DFT results

RPBE//r2SCAN+rVV10 run on amorphous ZrF4, reaction Zr* + F* + HBr(g) → ZrBr* + HF(g) at a top Zr atom (originally bonded to 6 F), 1.39 nm² cell (remark: not checked against measurements; one site of one small amorphous model) finished: reaction energy of ligand uptake = 0.36 eV
r2SCAN+rVV10 run on pristine (001) facet of m-HfO2, surface Hf atom (bonded to 4 O, and to O and C of the adsorbate; 0.7 Å below the adsorbate-free surface's top heavy atom) beside reacted AlMe2(OiPr) (split into C4H10AlO (on Hf and O) and CH3 (on Hf)), coverage 0.95 per nm² (remark: the surface is metastable, as it has a lower form; other products may be lower) finished: minimum bond distance r_min(Hf–O) = 1.91 Å, maximum Hf–O bond length = 2.23 Å, d(Hf–O_ads) = 2.27 Å, d(Hf–C_ads) = 2.36 Å
optB88-vdW//rev-vdW-DF2 run on surface reaction CH3NCH2_ads → CH3NCH_ads + H_ads on single-crystal Ni(111) (remark: not checked against measurements) finished: reaction energy E_rxn, non-interacting separate adsorbates = -0.38 eV
r2SCAN+rVV10 run on Be-Hf codoped zincblende AlN with 25% and 25% of the cations replaced, respectively, stress-free, one quasi-random Al24Be12Hf12N48 cell (remark: not checked against measurements) finished: energy relative to the wurtzite-type (B4) structure = 121.7 meV per formula unit
r²SCAN run on InP [F-43m], gallium on the phosphorus sublattice at the In-core 90° Shockley partial dislocation, Burgers vector 1/6⟨112⟩, line along ⟨110⟩, glide plane (111), core structure: glide set, with the double-period reconstruction, one defect per 16.7 Å of line (remark: not checked against measurements) finished: ε(+1/0) − E_VBM in the bulk = 0.26 eV, ε(0/-1) − E_VBM in the bulk = 0.54 eV, ε(-1/-2) − E_VBM in the bulk = 0.87 eV
transition-state theory with Eckart tunneling on PW6B95-D3(BJ)//ωB97X-D3(BJ) run on abstraction reaction Nb(CH3)3Cl2 + H → Nb(CH2)(CH3)2Cl2 + H2 in the gas phase (remark: not checked against measurements) finished: log10 of the high-pressure-limit rate constant (cm³ molecule⁻¹ s⁻¹) at 100 °C = -12.4, log10 of the high-pressure-limit rate constant (cm³ molecule⁻¹ s⁻¹) at 200 °C = -12.0, log10 of the high-pressure-limit rate constant (cm³ molecule⁻¹ s⁻¹) at 300 °C = -11.6, log10 of the high-pressure-limit rate constant (cm³ molecule⁻¹ s⁻¹) at 400 °C = -11.4
optB88-vdW//rev-vdW-DF2 run on SiHF3 adsorbed on Rh(100) (remark: the same calculation in rev-vdW-DF2 missed its lab check; some starts fell apart, so it may be short-lived) finished: E_ad (negative = bound) = -0.30 eV, E_f [HF(g)/SiH4(g)/H2(g) reference] = -4.37 eV
r2SCAN molecular dynamics run on AlAs [F-43m], recoiling As atom, bonded to 4 Al, 144-atom cell at 0 K, kicked about 3° off [100], 52° from pointing at a bonded neighbour, on a line that passes 1.9 Å from the Al atom 4.3 Å ahead, one trajectory after a recoil of 13.1 eV finished: E_kin of the PKA at 6.91 fs = 12.26 eV, E_kin of the PKA at 8.91 fs = 11.77 eV, E_kin of the PKA at 13.05 fs = 10.58 eV, E_kin of the PKA at 19.72 fs = 8.69 eV, E_kin of the PKA at 27.12 fs = 7.02 eV, E_kin of the PKA at 41.44 fs = 4.73 eV
PBE0-D3(BJ)/SMD//B3LYP-D4 run on aqueous Si–N bond cleavage in Si(NHSiH3)F2-NHSiH3 (Si3N4 cluster model) by H2O with the assistance of NH3, 3 further explicit waters, etchant at 1 mol/L, associative path (remark: this method missed its lab check; the change with temperature is unreliable; ωB97M-V's Si-N barriers are far below those from measured etch rates) finished: log₁₀(k_TST/s⁻¹) per bond (80 °C, [etchant] = 1 M) = 5.1
DD-PBE0 on HSE06 geometries run on zincite (ZnO), Cu-S pair (Cu_Zn–S_O), charge 0, spin 1/2, about Cs symmetry, nucleus: O with 3 Zn at 1.94 Å and 1 Cu at 2.12 Å, 2.12 Å from the atom with the most spin (remark: rough, as it's sensitive to the k-mesh) finished: isotropic part of the ¹⁷O hyperfine tensor = 2.08 MHz, ¹⁷O dipolar hyperfine coupling T (A∥ = a_iso + 2T) = -1.29 MHz
r2SCAN+rVV10 on rescaled r2SCAN geometries run on HfN [Fm-3m], interstitial Br diffusion, at rest Br takes a site of N and pushes that atom out (remark: not checked against measurements; the small cell strains the interstitial, raising its energy; the small cell strains the saddle, raising its energy) finished: activation barrier for 3D migration neglecting zero-point vibrational energy = 2.81 eV, ZPE-corrected 3D migration barrier (ZPE from r2SCAN) = 2.80 eV
RPBE on rescaled rev-vdW-DF2 geometries run on Mg in place of one Ti atom 4.5 Å below the Si-terminated C49-TiSi2(021) surface, axes a < c < b (remark: the same calculation in rev-vdW-DF2 missed its lab check on pure metals; the real surface would probably be partly covered by its own adatoms) finished: substitutional energy of Mg at the Ti site (μ_Mg and μ_Ti from the pure solids) = 2.81 eV
rev-vdW-DF2 run on reaction WOF4(g) + 2/3 CH3CH2OH(g) → W(s) + 1/3 CO2(g) + CO(g) + 4 HF(g) (remark: this method missed its lab check, putting depositions too far uphill) finished: ZPE-uncorrected reaction energy (electronic energies only) = 4.38 eV, free energy change of the reaction at 200 °C, 1 bar of each gas = 1.78 eV, free energy change of the reaction at 300 °C, 1 bar of each gas = 1.28 eV, free energy change of the reaction at 400 °C, 1 bar of each gas = 0.78 eV
DD-PBE0 on HSE06 geometries run on rutile GeO2, Ge-site Zn, charge 0, spin 1, about Cs symmetry, nucleus: O with 3 Ge at 1.89 to 1.90 Å, 2.63 Å from the atom with the most spin, mean of 2 alike finished: isotropic part of the ¹⁷O hyperfine tensor = -1.94 MHz, ¹⁷O dipolar hyperfine coupling T (A∥ = a_iso + 2T) = -2.84 MHz, oxygen-17 quadrupole coupling constant (QCC) = 7.61 MHz, spin density integrated over the atom's Voronoi cell = 0.030 electrons
LAK on r2SCAN geometries run on amorphous multicomponent oxide with In, Ga and Zn cations in a mole ratio of 2:1:2, Zn atom (bonded to 4 O; 2.38 Å from the defect) at interstitial H (charge +1; as a hydroxyl; nearest metals Zn at 2.4 Å, In at 2.7 Å, In at 2.7 Å, In at 2.8 Å and Zn at 2.9 Å) (remark: such values missed their lab check; a learned potential made the glass) finished: ⁶⁷Zn quadrupole coupling constant (C_Q) = 25.2 MHz
r²SCAN run on TiAl [P4/mmm], brittle cleavage parallel to the (100) crystallographic plane, L10 structure, cut between atomic planes 1.99 Å apart, with Ti and Al outermost on both sides (remark: r2SCAN probably overstates the clean faces' magnetism) finished: cohesive stress at a rigid separation of 0.15 Å = 10.3 GPa, cohesive stress at a rigid separation of 0.3 Å = 16.9 GPa, cohesive stress at a rigid separation of 0.45 Å = 20.0 GPa, cohesive stress at a rigid separation of 0.6 Å = 21.9 GPa, cohesive stress at a rigid separation of 0.71 Å = 22.5 GPa, cohesive stress at a rigid separation of 0.8 Å = 22.1 GPa
r2SCAN+rVV10 run on hydroxylated monoclinic ZrO2 (-111) with a bridging OH density of 4.5 nm⁻², reaction O-Ti(NMe2)3* + H2O → O-Ti(NMe2)2(OH)* + HNMe2 (co-reactant's ligand exchange; following O-H* + Ti(NMe2)4 → O-Ti(NMe2)3* + HNMe2; the grafted Ti is bonded to two O of the surface), 1.33 nm² cell finished: highest occupied level of the slab relative to the vacuum level after the reaction and removal of any gaseous product = -5.85 eV, energy of the slab's lowest unoccupied state relative to the vacuum level after reaction and removal of any gas-phase product = -2.14 eV, reaction-induced change in the cell's outward surface dipole, with any gaseous byproduct removed, relative to the surface before the step = -0.14 e Å
HSE06 on r2SCAN geometries run on amorphous In-Ga-Zn oxide (In:Ga:Zn = 1:4:1), O atom (bonded to 1 In, 1 Ga and 2 Zn at 1.81 to 2.27 Å), defect-free, quenched sample 4 (remark: such values missed their lab check; a learned potential made the glass) finished: ¹⁷O quadrupolar coupling constant C_Q = 3.95 MHz
HSE06 on r2SCAN geometries run on amorphous In-Ga oxide (In:Ga = 1:5), O atom (bonded to 1 In and 2 Ga; 3.90 Å from the defect) at an O vacancy with two H 4.0 and 5.8 Å away (charge +2; as one H on metal and a hydroxyl; the missing O was bonded to 3 Ga; the metals nearest to the vacant site are Ga at 2.1 Å, Ga at 2.2 Å, Ga at 2.6 Å, Ga at 2.8 Å and Ga at 3.0 Å) (remark: such values missed their lab check; a learned potential made the glass; includes a lasting rearrangement of the glass) finished: ¹⁷O quadrupolar coupling constant C_Q = 6.55 MHz
r2SCAN molecular dynamics run on Sb2Te3, recoiling Te atom, tetradymite structure, bonded to 3 Sb, 140-atom cell at 0 K, at r2SCAN+rVV10's lattice, kicked about 3° off [11-20], 42° from pointing at a bonded neighbour, on a line that passes 0.2 Å from the Te atom 4.3 Å ahead finished: peak kinetic energy of the most energetic secondary recoil for a primary recoil of 14.3 eV = 5.0 eV
RPBE//r2SCAN+rVV10 run on amorphous Si3N4 with 4.3 NH2 and 4.3 NH per nm², etch step (*N)2(*NH)SiF + HF(g) → (*N)(*NH)SiF2 + *NH (HF breaking the Si-N back bond (to *N)), at the Si that starts bonded to F at 1.61, N at 1.70, N at 1.78 and N at 1.82 Å, whose 1.78 Å bond breaks, 1.16 nm² cell (remark: not checked against measurements; its edge-sharing tetrahedra may be unusually reactive; one patch of a glass that a learned potential made; one site of one small amorphous model; the surface is metastable, as it has a lower form) finished: E(product) − E(separated reactants) = -0.69 eV
r2SCAN ΔSCF on r2SCAN+rVV10 geometries run on am-Al2O3 with a surface OH concentration of 7.2 per nm², surface O atom (bonded to H and 2 Al, and to Hf of the adsorbate; donating an H bond to O; 1.2 Å below the adsorbate-free surface's top heavy atom) beside intact adsorbed Hf(NEtMe)4, coverage 0.45 per nm² (remark: its lab check passed, but had no case like this; one small patch, and a learned potential made the glass; the surface is metastable, as it has a lower form; at best metastable, as a reacted form is lower) finished: O 1s core-level binding energy (CLBE, from the surface's pre-adsorption vacuum level, aligned to one measured peak) = 537.18 eV, O 1s relative binding energy (substrate line set to zero) = 1.15 eV, initial-state contribution to the substrate-referenced oxygen 1s binding-energy shift = 1.03 eV, screening component of the substrate-referenced oxygen 1s binding-energy shift = 0.12 eV
r2SCAN+rVV10 on r2SCAN geometries run on isolated Y atom dissolved in sp²-bonded a-BN, mean over cells' lowest sites (remark: not checked against measurements; the glass is a bond-switching model; a charge between them is left out, as it didn't stay on the guest) finished: (3+/1+) charge transition level above the VBM = 0.46 eV
r²SCAN run on ordered Hf0.5Zr0.5O2 [Pc], O-site C, on the O site with 2 Hf + 2 Zr neighbours at a mean 2.19 Å, net spin 1 μB at charge +3 and 0 μB at charge +2 (remark: it has rearranged away from the named sites; such values missed their lab check) finished: emission bandwidth at 0 K for electron capture by a center of charge +3 = 0.47 eV
ωB97X-D3(BJ) run on gas-phase TS for protolytic formation of Pt(CH3CH2O)(CH3)(CO)2 from Pt(CH3)2(CO)2 and CH3CH2OH with release of CH4, singlet path finished: absolute frequency of the imaginary mode = 1445 1/cm, net Hirshfeld charge on the first reactant moiety = 0.20 e
GGA-PBEsol run on carbon at the coincidence-lattice interface of rhodium (111) with the (0001) face of β-phase Si3N4, one solute atom per 1.56 nm², matched at 25:3 surface cells, rotated by 30°, Si3N4 strained by 2% and 2% (remark: the same calculation in r2SCAN missed its lab check; an idealized interface, with no sites tried inside the Si3N4; the fracture surfaces are metastable; includes a transfer of charge that parted faces wouldn't have) finished: Rice-Wang change in work of separation per solute atom, solute on the Si3N4 fracture surface (negative if embrittling) = 1.35 eV
HSE06 on r2SCAN geometries run on a-In-Zn-O (cation ratio In:Zn = 1:2), O atom (bonded to 1 In and 2 Zn; 3.72 Å from the defect) at an O vacancy holding one H (charge +1; as H on metal; the missing O was bonded to 2 In and 2 Zn; nearest metals Zn at 1.9 Å, In at 2.1 Å, In at 2.2 Å, Zn at 2.7 Å and Zn at 3.4 Å) (remark: such values missed their lab check; a learned potential made the glass; includes a lasting rearrangement of the glass) finished: ¹⁷O quadrupolar coupling constant C_Q = 4.63 MHz
RPBE//rev-vdW-DF2 run on Mo(cyclo[CCHCHCHCHCH])* → Mo* + cyclo[CCHCHCHCHCH]* on Si-terminated Mo5Si3(110) (remark: DFT didn't follow the whole path; the saddle is mainly another motion than the bond's breaking) finished: intrinsic activation energy of the surface step, from the adsorbed reactant = 2.11 eV
TASK on r2SCAN+rVV10 geometries run on (111)-oriented polar orthorhombic Hf0.5Zr0.5O2 (space group Pca2_1) between short-circuited (0001)-oriented ruthenium electrodes, 6 cation planes thick, ordered alloy, hcp Ru strained to fit the film, abrupt single-domain model, polarization counted from cubic fluorite, with Sc in place of all the outermost cations and 1/2 O removed for each outermost cation at its top interface, at the top electrode (remark: the same calculation in r2SCAN+rVV10 missed its lab check; includes any change in the interface's bonding) finished: switching-induced shift of the electron injection barrier (P away from minus toward the electrode) = 0.05 eV
r²SCAN run on nitrogen at the [1-10] tilt Σ11 (113) symmetric coincidence-site-lattice grain boundary in FCC Au, one solute atom per 0.71 nm² (remark: this method missed its lab check) finished: lowest segregation energy, referenced to an interstitial site in bulk Au (negative values favour segregation) = -0.36 eV
r2SCAN+rVV10//rev-vdW-DF2 run on C2H5 adsorbed on the Mo(110) surface with 2.3 preadsorbed Cp ligands per nm², 1.75 nm² cell (remark: the same calculation in rev-vdW-DF2 missed its lab check on clean surfaces) finished: formation energy ΔE_f with respect to gaseous CH4 and H2 = 0.52 eV
r2SCAN on r2SCAN+rVV10 geometries run on H-terminated Si(100)-(2×1) (one H per dimer atom), C atom (in C5H12CuNO; bonded to 3 H and C) of the adsorbed product of the step Si-H* + Cu(dmap)2 → Si-Cu(dmap)* + Hdmap (dmap = 1-dimethylamino-2-propoxo), coverage 0.85 per nm² (remark: the product may have lower forms) finished: atoms-in-molecules (AIM) charge on C in the ground state = -0.03 e, Bader charge on C in the core-hole state, including the charge of the hole = -1.13 e, number of electrons gained by the adsorbate on core-hole formation from Bader analysis, which overestimates the charge transfer = 0.20